DFT results

Within r²SCAN, V3Te (Pm-3n) is found to have a modulus of rigidity of 107 GPa, an elastic modulus of 270 GPa, a transverse contraction ratio of 0.26, a density ρ of 8.00 g cm⁻³, a K of 191 GPa and a universal elastic anisotropy index of 0.13.

Within r²SCAN, LaPd2PtSi (P4mm) is found to have a modulus of rigidity of 41.5 GPa, an elastic modulus of 113 GPa, a transverse contraction ratio of 0.36, a density ρ of 10.1 g cm⁻³, a K of 131 GPa and a universal elastic anisotropy index of 0.50.

Ti2Ta2Nb3 (C2/m) was studied in r²SCAN, where its modulus of rigidity equals 25.1 GPa, its elastic modulus equals 71.4 GPa, its transverse contraction ratio equals 0.42, its density ρ equals 9.84 g cm⁻³, its K equals 157 GPa and its universal elastic anisotropy index equals 4.8.

Ga2Zn2Ag4Mg (C2/m) was studied in r²SCAN, where its modulus of rigidity equals 20.3 GPa, its elastic modulus equals 56.4 GPa, its transverse contraction ratio equals 0.39, its density ρ equals 8.11 g cm⁻³, its K equals 83.2 GPa and its universal elastic anisotropy index equals 1.7.

Within r²SCAN, Al20V2Sc (Fd-3m) is found to have a modulus of rigidity of 60.7 GPa, an elastic modulus of 152 GPa, a transverse contraction ratio of 0.25, a density ρ of 3.10 g cm⁻³, a K of 103 GPa and a universal elastic anisotropy index of 0.10.

Within r²SCAN, CoNi6Ga (P4/mmm) is found to have a modulus of rigidity of 99.9 GPa, an elastic modulus of 258 GPa, a transverse contraction ratio of 0.29, a density ρ of 9.19 g cm⁻³, a K of 209 GPa and a universal elastic anisotropy index of 0.89.

InFeSr2O5 (Cmc21) was studied in r²SCAN+U, where its modulus of rigidity equals 56.4 GPa, its elastic modulus equals 144 GPa, its transverse contraction ratio equals 0.28, its density ρ equals 5.72 g cm⁻³, its K equals 105 GPa and its universal elastic anisotropy index equals 0.25.

Within r²SCAN+rVV10, PtBaAs (P213) is found to have a modulus of rigidity of 24.9 GPa, an elastic modulus of 67.7 GPa, a transverse contraction ratio of 0.36, a density ρ of 8.88 g cm⁻³, a K of 80.7 GPa and a universal elastic anisotropy index of 0.61.

Within r²SCAN, Al4Au3Cu4 (I4/mmm) is found to have a modulus of rigidity of 39.3 GPa, an elastic modulus of 108 GPa, a transverse contraction ratio of 0.38, a density ρ of 10.2 g cm⁻³, a K of 144 GPa and a universal elastic anisotropy index of 7.7.

Within r²SCAN, CuPt2Ni9 (P4/mmm) is found to have a modulus of rigidity of 95.1 GPa, an elastic modulus of 249 GPa, a transverse contraction ratio of 0.31, a density ρ of 11.8 g cm⁻³, a K of 216 GPa and a universal elastic anisotropy index of 0.64.

Within r²SCAN, SnVNb2 (Ama2) is found to have a modulus of rigidity of 51.0 GPa, an elastic modulus of 138 GPa, a transverse contraction ratio of 0.35, a density ρ of 8.31 g cm⁻³, a K of 154 GPa and a universal elastic anisotropy index of 0.74.

Within r²SCAN, V2NaK3O7 (C2/m) is found to have a modulus of rigidity of 22.1 GPa, an elastic modulus of 55.9 GPa, a transverse contraction ratio of 0.26, a density ρ of 2.82 g cm⁻³, a K of 37.4 GPa and a universal elastic anisotropy index of 0.67.

Within r²SCAN, CaFe2SiC (Cmcm) is found to have a modulus of rigidity of 66.5 GPa, an elastic modulus of 167 GPa, a transverse contraction ratio of 0.26, a density ρ of 4.71 g cm⁻³, a K of 113 GPa and a universal elastic anisotropy index of 1.3.

Within r²SCAN, Ti3WP6O24 (R3) is found to have a modulus of rigidity of 43.4 GPa, an elastic modulus of 106 GPa, a transverse contraction ratio of 0.22, a density ρ of 3.25 g cm⁻³, a K of 61.1 GPa and a universal elastic anisotropy index of 1.5.

Within r²SCAN, Co3Si (P63/mmc) is found to have a modulus of rigidity of 78.2 GPa, an elastic modulus of 209 GPa, a transverse contraction ratio of 0.34, a density ρ of 8.03 g cm⁻³, a K of 216 GPa and a universal elastic anisotropy index of 0.90.

Pt3CoGe4 (Pm) was studied in r²SCAN, where its modulus of rigidity equals 72.0 GPa, its elastic modulus equals 187 GPa, its transverse contraction ratio equals 0.30, its density ρ equals 12.5 g cm⁻³, its K equals 152 GPa and its universal elastic anisotropy index equals 0.23.

Within r²SCAN, NbV4Sn (F-43m) is found to have a modulus of rigidity of 46.3 GPa, an elastic modulus of 127 GPa, a transverse contraction ratio of 0.38, a density ρ of 7.53 g cm⁻³, a K of 170 GPa and a universal elastic anisotropy index of 0.32.

SnRb (I41/acd) was studied in r²SCAN, where its modulus of rigidity equals 8.0 GPa, its elastic modulus equals 19.9 GPa, its transverse contraction ratio equals 0.25, its density ρ equals 4.00 g cm⁻³, its K equals 13.1 GPa and its universal elastic anisotropy index equals 0.13.

Within r²SCAN, SnY2F8 (C2/m) is found to have a modulus of rigidity of 37.1 GPa, an elastic modulus of 96.0 GPa, a transverse contraction ratio of 0.29, a density ρ of 5.20 g cm⁻³, a K of 64.8 GPa and a universal elastic anisotropy index of 2.1.

MnHfS3O12 (R3c) was studied in r²SCAN+U, where its modulus of rigidity equals 23.0 GPa, its elastic modulus equals 61.9 GPa, its transverse contraction ratio equals 0.34, its density ρ equals 3.36 g cm⁻³, its K equals 61.2 GPa and its universal elastic anisotropy index equals 5.5.

Within r²SCAN, ZnMgGe (Pnma) is found to have a modulus of rigidity of 28.3 GPa, an elastic modulus of 75.0 GPa, a transverse contraction ratio of 0.33, a density ρ of 5.10 g cm⁻³, a K of 71.5 GPa and a universal elastic anisotropy index of 1.7.

Within r²SCAN, Ga2Pt2MgLa (P-3m1) is found to have a modulus of rigidity of 23.8 GPa, an elastic modulus of 66.5 GPa, a transverse contraction ratio of 0.40, a density ρ of 9.77 g cm⁻³, a K of 103 GPa and a universal elastic anisotropy index of 3.5.

Within r²SCAN, La2Ni3CuAs4 (P-4m2) is found to have a modulus of rigidity of 54.4 GPa, an elastic modulus of 142 GPa, a transverse contraction ratio of 0.30, a density ρ of 7.85 g cm⁻³, a K of 118 GPa and a universal elastic anisotropy index of 0.11.

MnVF4 (Cmmm) was studied in r²SCAN+U, where its modulus of rigidity equals 30.3 GPa, its elastic modulus equals 82.5 GPa, its transverse contraction ratio equals 0.36, its density ρ equals 3.91 g cm⁻³, its K equals 97.8 GPa and its universal elastic anisotropy index equals 3.6.

Within r²SCAN, RhFeMnGe (Pmn21) is found to have a modulus of rigidity of 62.1 GPa, an elastic modulus of 164 GPa, a transverse contraction ratio of 0.32, a density ρ of 9.05 g cm⁻³, a K of 149 GPa and a universal elastic anisotropy index of 2.0.

Within r²SCAN, GaLa6Si2 (Immm) is found to have a modulus of rigidity of 22.6 GPa, an elastic modulus of 57.5 GPa, a transverse contraction ratio of 0.27, a density ρ of 5.84 g cm⁻³, a K of 42.1 GPa and a universal elastic anisotropy index of 0.12.

BiCaO3 (R3) was studied in r²SCAN, where its modulus of rigidity equals 48.1 GPa, its elastic modulus equals 127 GPa, its transverse contraction ratio equals 0.32, its density ρ equals 6.60 g cm⁻³, its K equals 111 GPa and its universal elastic anisotropy index equals 0.31.

Within r²SCAN+U, MnH2CPO6 (C2/m) is found to have a modulus of rigidity of 17.2 GPa, an elastic modulus of 47.0 GPa, a transverse contraction ratio of 0.37, a density ρ of 2.81 g cm⁻³, a K of 56.0 GPa and a universal elastic anisotropy index of 7.5.

Within r²SCAN+U, Ga4VO8 (C2/m) is found to have a modulus of rigidity of 80.9 GPa, an elastic modulus of 210 GPa, a transverse contraction ratio of 0.30, a density ρ of 5.31 g cm⁻³, a K of 166 GPa and a universal elastic anisotropy index of 0.67.

Within r²SCAN+U, Ni3OF5 (Pmn21) is found to have a modulus of rigidity of 43.9 GPa, an elastic modulus of 117 GPa, a transverse contraction ratio of 0.34, a density ρ of 4.80 g cm⁻³, a K of 120 GPa and a universal elastic anisotropy index of 2.9.

Bi2NiFeHf2 (I-42d) was studied in r²SCAN, where its modulus of rigidity equals 69.1 GPa, its elastic modulus equals 176 GPa, its transverse contraction ratio equals 0.28, its density ρ equals 12.5 g cm⁻³, its K equals 131 GPa and its universal elastic anisotropy index equals 0.23.

Within r²SCAN, PdWHf2 (P4/mmm) is found to have a modulus of rigidity of 62.9 GPa, an elastic modulus of 168 GPa, a transverse contraction ratio of 0.34, a density ρ of 14.8 g cm⁻³, a K of 170 GPa and a universal elastic anisotropy index of 0.06.